| Crystal | Space group | Theory | Result |
|---|---|---|---|
| Bi2TeS2 | R3m | r²SCAN+rVV10 | shear elastic modulus 21 GPa; elastic modulus 52 GPa |
| HgCd4Te5 | I-4m2 | r²SCAN+rVV10 | total magnetic moment per atom 0.00 Bohr magnetons per atom |